{"compound": "the reaction RhCp(CO)2* + H* → Rh(CO)2* + CpH* on Si-terminated MnP-type RhSi(011) (axes b < a < c)", "method": "harmonic transition-state theory on r2SCAN+rVV10//rev-vdW-DF2", "remark": "the same calculation in rev-vdW-DF2 missed its lab check on barriers; the path may rise further; a lower path, on which other bonds change too, may exist; only an estimate, as no saddle converged", "log10 of the site-normalized forward rate constant in s⁻¹ at unit coverages, 200 °C": 1.6, "log10 of the site-normalized forward rate constant in s⁻¹ at unit coverages, 300 °C": 3.4, "log10 of the site-normalized forward rate constant in s⁻¹ at unit coverages, 400 °C": 4.8, "log10 kb (s⁻¹ per site, unit coverages) at 300 °C": -8.4}
{"compound": "gaseous SnH2I2⁺", "system": "doublet, cation of: dihydridodiiodotin", "method": "ωB97X-D3(BJ)", "Hirshfeld partial charge on tin [e]": 0.55, "Hirshfeld partial charge on each hydrogen atom [e]": 0.00, "Hirshfeld partial charge on each iodine atom [e]": 0.23, "spin population (Hirshfeld) of the tin atom": 0.01, "Hirshfeld spin population per H atom": 0.00, "Hirshfeld spin population per I atom": 0.50}
{"compound": "bare Ru(0001) surface", "system": "surface Ru atom (bonded to 9 Ru, and to O of the adsorbate; level with the adsorbate-free surface's top heavy atom; one of 3 alike) beside intact adsorbed Si(OEt)4, coverage = 0.99/nm2", "method": "RPBE ΔSCF on r2SCAN+rVV10 geometries", "remark": "its lab check passed, but had no case like this", "Ru 3d5/2 XPS peak position on a Fermi-referenced binding-energy scale calibrated with one measured line [eV]": 279.75, "Ru 3d5/2 chemical shift referenced to the substrate's own Ru 3d5/2 line [eV]": -0.24}
{"compound": "bimolecular gas-phase abstraction step CH3 + PtF6 → CH3F + PtF5", "method": "transition-state theory with Eckart tunneling on PBE0-D3(BJ)//ωB97X-D3(BJ)", "remark": "not checked against measurements; spin-contaminated; part of the path wasn't followed, so the barrier may be higher; overstated, as the saddle lies below the reactants; the pair may be trapped as a complex; strong spin-orbit coupling is left out", "log10 of the high-pressure-limit rate constant (cm³ molecule⁻¹ s⁻¹) at 100 °C": -9.2, "log10 of the high-pressure-limit rate constant (cm³ molecule⁻¹ s⁻¹) at 200 °C": -9.2, "log10 of the high-pressure-limit rate constant (cm³ molecule⁻¹ s⁻¹) at 300 °C": -9.1, "log10 of the high-pressure-limit rate constant (cm³ molecule⁻¹ s⁻¹) at 400 °C": -9.1}
{"compound": "amorphous indium gallium zinc oxide with an atomic ratio of In:Ga:Zn = 3:1:2", "system": "Ga atom (bonded to 4 O; 3.51 Å from the defect) at interstitial H (charge +1; as a hydroxyl; nearest metals Ga at 2.7 Å, In at 2.8 Å, In at 2.8 Å, In at 2.8 Å and Zn at 2.9 Å)", "method": "r2SCAN", "remark": "such values missed their lab check; a learned potential made the glass; includes a lasting rearrangement of the glass", "C_Q (e²qQ/h) of ⁷¹Ga [MHz]": 27.3, "asymmetry parameter η of the electric field gradient tensor": 0.19}
{"compound": "gaseous YMe2(OH)⁺", "system": "doublet, cation of: hydroxodimethylyttrium", "method": "ωB97X-D3(BJ)", "zero-point energy [eV]": 2.145}
{"compound": "OH adsorbed on Mo(110)", "system": "A = 1.12 nm²", "method": "rev-vdW-DF2", "remark": "at best metastable in rev-vdW-DF2", "eΦ at an adsorbate coverage of 15.2 per nm² [eV]": 3.17, "layer-averaged Bader charge of the adsorbates at a surface density of 15.2 nm⁻² [e]": -0.59}
{"compound": "oxygen-deficient Al-doped rutile TiO2 (2 Ti-site Al and 1 O vacancy in 8 f.u.)", "system": "lowest-energy configuration found, (101) film under +1% biaxial strain, space group P1, ideal rutile axes", "method": "PBEsol", "remark": "the same calculation in PBEsol on the r2SCAN+rVV10 structure missed its lab check", "optical relative permittivity parallel to a": 5.42, "electronic dielectric constant ε∞ along b": 5.44, "ε^∞_cc": 6.44}
{"compound": "clean Mo(110) vs. amorphous Ta2O5 with 4.7 OH/nm²", "system": "initial uptake of MoCl5 after the inhibitor ethanol (100 Pa; a layer with a one-molecule gap in each cell wherever it stays), precursor partial pressure 10 Pa", "method": "transition-state theory on r2SCAN+rVV10 (no better than guessing on published processes)", "remark": "this method missed its lab check on sticking probabilities; first steps on ideal surfaces, not a film's selectivity; one patch of a glass that a learned potential made; the limits are for a further step that takes 1 s or no time; the slab has a lower form; this approach missed its lab check on selectivity; uptake on Mo(110) is rough; uptake on Ta2O5 is rough", "lower bound on log10 of the ratio of uptake rates, Mo(110) to Ta2O5, at 250 °C": 2.2, "lower bound on log10 of the ratio of uptake rates, Mo(110) to Ta2O5, at 400 °C": 2.7, "upper limit of the common logarithm of the uptake rate on Mo(110) divided by that on Ta2O5, 250 °C": 4.2, "upper limit of the common logarithm of the uptake rate on Mo(110) divided by that on Ta2O5, 400 °C": 4.1}
{"compound": "a-InZnO (In:Zn = 1:1)", "system": "O atom (bonded to 2 In and 2 Zn; 3.37 Å from the defect) at interstitial H (charge +1; as a hydroxyl; nearest metals Zn at 2.5 Å, In at 2.6 Å, In at 2.6 Å, Zn at 2.6 Å and Zn at 2.9 Å)", "method": "r2SCAN", "remark": "such values missed their lab check; a learned potential made the glass; includes a lasting rearrangement of the glass", "¹⁷O quadrupole coupling constant (C_Q) [MHz]": 1.45, "asymmetry parameter η of the electric field gradient tensor": 0.72}
{"compound": "zinc-blende SiGe", "system": "Ge_i, atomically ordered alloy, defect with charge q = 0", "method": "r2SCAN", "remark": "such values missed their lab check; metastable, as the same atoms form a lower defect; one k-point can split like atoms by about 0.3 eV; the frozen core may make Si's shifts 10 to 20% too large", "initial-state Si 2p core-level binding energy shift relative to the pristine crystal for an atom 1.3 Å from the defect center [eV]": -0.06, "Si 2p BE(defective) − BE(pristine), initial state only, 2-atom mean for the lower-valued of 2 kinds of site at 3.6 Å from the defect centre [eV]": 0.16, "silicon 2p initial-state chemical shift in binding energy, referenced to the perfect lattice and averaged over the 2 atoms in the higher-valued of 2 distinct sets lying 3.6 Å from the centre of the defect [eV]": 0.21, "initial-state Si 2p core-level shift (CLS) in binding energy vs. pristine bulk, mean over 2 atoms 4.1 Å from the defect centre [eV]": -0.08}
{"compound": "Ag", "space_group": "Fm-3m", "system": "In on Ag's site", "method": "RPBE", "remark": "the same calculation in PBEsol missed its lab check", "one third of the trace of the isotropic elastic dipole tensor, Tr(P)/3 (positive if the defect expands the lattice) [eV]": 2.0}